Simulation summary

Formula; System; Theory; Remark; Bond dissociation energy (BDE) at 0 K [eV]
gas-phase dissociation SnH3(hmds) → SnH3 + hmds; hmds: bis(trimethylsilyl)amido; B2GP-PLYP-D3(BJ)//ωB97X-D3(BJ); not checked against measurements; 3.57
the gas-phase dissociation NiMe2(tmeda) → NiMe2 + tmeda; tmeda: tetramethylethylenediamine; ωB97M-V//ωB97X-D3(BJ); "not checked against measurements; a ground state's spin is unsure"; 1.73
gas-phase dissociation CrCp(CO)2(NO) → CrCp(CO)2 + NO; -; PBE0-D3(BJ)//ωB97X-D3(BJ); "not checked against measurements; the double hybrid and the other functionals disagree"; 2.45
the gas-phase dissociation Ga(OH)(Me-amd)2 → Ga(Me-amd)2 + OH; Me-amd: N,N'-dimethylacetamidinato; r²SCAN-D4//ωB97X-D3(BJ); not checked against measurements; 4.43
the gas-phase dissociation Mo(C2Me2)(CO)5 → Mo(C2Me2)(CO)4 + CO; C2Me2: 2-butyne; ωB97M-V//ωB97X-D3(BJ); not checked against measurements; 0.84
loss of NO from Co(CO)2(NO)(PH3) to give Co(CO)2(PH3) in the gas phase; -; CCSD(T)//ωB97X-D3(BJ); "not checked against measurements; some of this molecule's thresholds have a large triples correction; spin-contaminated"; 2.35
gas-phase dissociation c-C4H3F5 → C4H3F4 (SMILES F[C]1CC(F)C1(F)F) + F; parent molecule: 1,1,2,2,3-pentafluorocyclobutane; CCSD(T)//ωB97X-D3(BJ); not checked against measurements; 5.09
splitting of a free ZrCl3(OAc) molecule into neutral ZrCl2(OAc) and Cl fragments; -; CCSD(T)//ωB97X-D3(BJ); not checked against measurements; 4.74